First-principles data

r2SCAN gives La$_2$Mn$_3$ZnGe$_4$ in P$\bar{4}$m2 (remark: metallic, and in good metals electrons carry most of the heat) a ratio of bulk modulus to shear modulus of 1.44, a speed of longitudinal sound waves of 4.77 km/s, a shear-wave speed c$_s$ of 2.86 km/s, a Debye sound velocity v$_D$ of 3.16 km/s, a Debye characteristic temperature of 349 K and a glass limit of κ$_{lat}$ of 0.80 W/m-K.
r2SCAN predicts that Ti$_6$ZnSb in Pm$\bar{3}$ (remark: metallic, and in good metals electrons carry most of the heat) has a ratio of bulk modulus to shear modulus of 1.88, a speed of longitudinal sound waves of 5.78 km/s, a shear-wave speed c$_s$ of 3.22 km/s, a Debye sound velocity v$_D$ of 3.59 km/s, a Debye characteristic temperature of 416 K and a glass limit of κ$_{lat}$ of 1.0 W/m-K.
r2SCAN gives Y$_2$MgAu$_3$Al$_4$ in P$\bar{4}$m2 (remark: metallic, and in good metals electrons carry most of the heat) a ratio of bulk modulus to shear modulus of 2.56, a speed of longitudinal sound waves of 4.45 km/s, a shear-wave speed c$_s$ of 2.25 km/s, a Debye sound velocity v$_D$ of 2.53 km/s, a Debye characteristic temperature of 278 K and a glass limit of κ$_{lat}$ of 0.68 W/m-K.
r2SCAN predicts that Sc$_6$Os$_7$Al$_{16}$ in Fm$\bar{3}$m (remark: metallic, and in good metals electrons carry most of the heat) has a ratio of bulk modulus to shear modulus of 1.75, a speed of longitudinal sound waves of 6.09 km/s, a shear-wave speed c$_s$ of 3.46 km/s, a Debye sound velocity v$_D$ of 3.85 km/s, a Debye characteristic temperature of 453 K and a glass limit of κ$_{lat}$ of 1.1 W/m-K.
r2SCAN+U gives knebelite (MnFeSiO$_4$) a ratio of bulk modulus to shear modulus of 2.68, a speed of longitudinal sound waves of 6.90 km/s, a shear-wave speed c$_s$ of 3.45 km/s, a Debye sound velocity v$_D$ of 3.87 km/s, a Debye characteristic temperature of 513 K and a glass limit of κ$_{lat}$ of 1.5 W/m-K.
r2SCAN+U+rVV10 gives CoSb$_2$O$_3$Br$_2$ in P$\bar{1}$ a ratio of bulk modulus to shear modulus of 2.62, a speed of longitudinal sound waves of 2.84 km/s, a shear-wave speed c$_s$ of 1.43 km/s, a Debye sound velocity v$_D$ of 1.60 km/s, a Debye characteristic temperature of 175 K and a glass limit of κ$_{lat}$ of 0.43 W/m-K.
r2SCAN predicts that TiVAs$_2$ in P$\bar{3}$m1 (remark: metallic, and in good metals electrons carry most of the heat) has a ratio of bulk modulus to shear modulus of 1.62, a speed of longitudinal sound waves of 5.71 km/s, a shear-wave speed c$_s$ of 3.32 km/s, a Debye sound velocity v$_D$ of 3.68 km/s, a Debye characteristic temperature of 424 K and a glass limit of κ$_{lat}$ of 1.0 W/m-K.
r2SCAN predicts that BaB$_4$O$_6$F$_2$ in Cc has a ratio of bulk modulus to shear modulus of 1.85, a speed of longitudinal sound waves of 4.85 km/s, a shear-wave speed c$_s$ of 2.72 km/s, a Debye sound velocity v$_D$ of 3.02 km/s, a Debye characteristic temperature of 367 K and a glass limit of κ$_{lat}$ of 0.95 W/m-K.
r2SCAN predicts that TiWB$_4$ in Immm (remark: metallic, and in good metals electrons carry most of the heat) has a ratio of bulk modulus to shear modulus of 1.35, a speed of longitudinal sound waves of 8.27 km/s, a shear-wave speed c$_s$ of 5.05 km/s, a Debye sound velocity v$_D$ of 5.57 km/s, a Debye characteristic temperature of 811 K and a glass limit of κ$_{lat}$ of 2.4 W/m-K.
r2SCAN predicts that VW$_2$Ir$_3$ in Pmmm (remark: metallic, and in good metals electrons carry most of the heat) has a ratio of bulk modulus to shear modulus of 1.89, a speed of longitudinal sound waves of 5.52 km/s, a shear-wave speed c$_s$ of 3.07 km/s, a Debye sound velocity v$_D$ of 3.42 km/s, a Debye characteristic temperature of 418 K and a glass limit of κ$_{lat}$ of 1.1 W/m-K.
r2SCAN gives Mn3Ni4Sn in R-3m (remark: metallic, and in good metals electrons carry most of the heat) a ratio of bulk modulus to shear modulus of 2.83, a speed of longitudinal sound waves of 5.18 km/s, a shear-wave speed c$_s$ of 2.54 km/s, a Debye sound velocity v$_D$ of 2.85 km/s, a Debye characteristic temperature of 360 K and a glass limit of κ$_{lat}$ of 1.0 W/m-K.
r2SCAN predicts that Ca$_4$MgSn$_3$ in I4/mcm (remark: metallic, and in good metals electrons carry most of the heat) has a ratio of bulk modulus to shear modulus of 2.03, a speed of longitudinal sound waves of 4.08 km/s, a shear-wave speed c$_s$ of 2.22 km/s, a Debye sound velocity v$_D$ of 2.48 km/s, a Debye characteristic temperature of 242 K and a glass limit of κ$_{lat}$ of 0.51 W/m-K.
r2SCAN predicts that Sr$_2$NiCu$_3$Si$_2$ in P3m1 (remark: metallic, and in good metals electrons carry most of the heat) has a ratio of bulk modulus to shear modulus of 2.00, a speed of longitudinal sound waves of 4.88 km/s, a shear-wave speed c$_s$ of 2.67 km/s, a Debye sound velocity v$_D$ of 2.98 km/s, a Debye characteristic temperature of 331 K and a glass limit of κ$_{lat}$ of 0.79 W/m-K.
r2SCAN predicts that BaPtF in R-3m has a ratio of bulk modulus to shear modulus of 2.63, a speed of longitudinal sound waves of 3.70 km/s, a shear-wave speed c$_s$ of 1.86 km/s, a Debye sound velocity v$_D$ of 2.08 km/s, a Debye characteristic temperature of 218 K and a glass limit of κ$_{lat}$ of 0.51 W/m-K.
r2SCAN gives V$_2$RuC in R$\bar{3}$m (remark: metallic, and in good metals electrons carry most of the heat) a ratio of bulk modulus to shear modulus of 2.17, a speed of longitudinal sound waves of 7.48 km/s, a shear-wave speed c$_s$ of 3.99 km/s, a Debye sound velocity v$_D$ of 4.46 km/s, a Debye characteristic temperature of 592 K and a glass limit of κ$_{lat}$ of 1.7 W/m-K.
r2SCAN+U predicts that SrV$_6$O$_{11}$ in P2$_1$/m has a ratio of bulk modulus to shear modulus of 2.18, a speed of longitudinal sound waves of 7.97 km/s, a shear-wave speed c$_s$ of 4.25 km/s, a Debye sound velocity v$_D$ of 4.75 km/s, a Debye characteristic temperature of 643 K and a glass limit of κ$_{lat}$ of 1.9 W/m-K.